With r2SCAN, we obtain for ordered W0.25Mo0.75C (space group P-6m2) a resistivity from phonons at 300 K (in the basal plane) of 8.970 μΩ cm, a resistivity from phonons at 300 K (along c) of 10.91 μΩ cm, an electron-phonon coupling constant λ of 0.178 and an electrons' mean free path at 300 K of 22.04 nm.

Calculations on Ti2Mo2Rh (space group I4/mmm) with r2SCAN yield a resistivity from phonons at 300 K (in the basal plane) of 9.716 μΩ cm, a resistivity from phonons at 300 K (along c) of 41.19 μΩ cm, an electron-phonon coupling constant λ of 0.164 and an electrons' mean free path at 300 K of 15.60 nm.

With r2SCAN, we obtain for MgTiAu2 (space group P63/mmc) (remark: doubtful) a resistivity from phonons at 300 K (in the basal plane) of 128.6 μΩ cm, a resistivity from phonons at 300 K (along c) of 110.1 μΩ cm, an electron-phonon coupling constant λ of 0.350 and an electrons' mean free path at 300 K of 7.334 nm.

Calculations on TiTa2Nb3N6 (space group P3m1) with r2SCAN yield a resistivity from phonons at 300 K (in the basal plane) of 38.67 μΩ cm, a resistivity from phonons at 300 K (along c) of 202.0 μΩ cm, an electron-phonon coupling constant λ of 0.397 and an electrons' mean free path at 300 K of 11.48 nm.

Calculations on V3MoRu2 (space group P4/mmm) with r2SCAN yield a resistivity from phonons at 300 K (in the basal plane) of 48.95 μΩ cm, a resistivity from phonons at 300 K (along c) of 55.05 μΩ cm, an electron-phonon coupling constant λ of 0.973 and an electrons' mean free path at 300 K of 3.605 nm.

Calculations on Ti2Ge (space group I4/mmm) with PBEsol yield a resistivity from phonons at 300 K (in the basal plane) of 33.23 μΩ cm, a resistivity from phonons at 300 K (along c) of 45.05 μΩ cm, an electron-phonon coupling constant λ of 0.479 and an electrons' mean free path at 300 K of 3.398 nm.

With r2SCAN, we obtain for In3S (space group R-3m) (with the lattice vectors of In3Se) a resistivity from phonons at 300 K (in the basal plane) of 44.41 μΩ cm, a resistivity from phonons at 300 K (along c) of 49.85 μΩ cm, an electron-phonon coupling constant λ of 1.067 and an electrons' mean free path at 300 K of 4.155 nm.

Calculations on Ti2As (space group P-62m) with r2SCAN (remark: doubtful) yield a resistivity from phonons at 300 K (in the basal plane) of 229.3 μΩ cm, a resistivity from phonons at 300 K (along c) of 371.4 μΩ cm, an electron-phonon coupling constant λ of 1.009 and an electrons' mean free path at 300 K of 1.216 nm.

Calculations on MoNi3 (space group P63/mmc) with r2SCAN yield a resistivity from phonons at 300 K (in the basal plane) of 24.63 μΩ cm, a resistivity from phonons at 300 K (along c) of 100.2 μΩ cm, an electron-phonon coupling constant λ of 0.494 and an electrons' mean free path at 300 K of 4.228 nm.

Calculations on YNiSi2 (space group R-3m) with r2SCAN yield a resistivity from phonons at 300 K (in the basal plane) of 13.11 μΩ cm, a resistivity from phonons at 300 K (along c) of 18.33 μΩ cm, an electron-phonon coupling constant λ of 0.271 and an electrons' mean free path at 300 K of 11.44 nm.

Calculations on WNi3 (space group P63/mmc) with r2SCAN yield a resistivity from phonons at 300 K (in the basal plane) of 31.59 μΩ cm, a resistivity from phonons at 300 K (along c) of 83.17 μΩ cm, an electron-phonon coupling constant λ of 0.429 and an electrons' mean free path at 300 K of 4.527 nm.

With PBEsol, we obtain for IrRu2 (space group I4/mmm) a resistivity from phonons at 300 K (in the basal plane) of 7.646 μΩ cm, a resistivity from phonons at 300 K (along c) of 8.867 μΩ cm, an electron-phonon coupling constant λ of 0.566 and an electrons' mean free path at 300 K of 6.143 nm.

With r2SCAN, we obtain for SrIrZnGa (space group R3m) a resistivity from phonons at 300 K (in the basal plane) of 23.43 μΩ cm, a resistivity from phonons at 300 K (along c) of 242.5 μΩ cm, an electron-phonon coupling constant λ of 0.530 and an electrons' mean free path at 300 K of 5.341 nm.

With r2SCAN, we obtain for Y5Ga (space group P4/mmm) a resistivity from phonons at 300 K (in the basal plane) of 102.2 μΩ cm, a resistivity from phonons at 300 K (along c) of 146.2 μΩ cm, an electron-phonon coupling constant λ of 0.775 and an electrons' mean free path at 300 K of 1.741 nm.

Calculations on TiCoSi (space group P-62m) with PBEsol yield a resistivity from phonons at 300 K (in the basal plane) of 154.8 μΩ cm, a resistivity from phonons at 300 K (along c) of 56.49 μΩ cm, an electron-phonon coupling constant λ of 0.421 and an electrons' mean free path at 300 K of 2.033 nm.

With r2SCAN, we obtain for ScZrO (space group P4/nmm) a resistivity from phonons at 300 K (in the basal plane) of 83.06 μΩ cm, a resistivity from phonons at 300 K (along c) of 65.86 μΩ cm, an electron-phonon coupling constant λ of 0.974 and an electrons' mean free path at 300 K of 1.934 nm.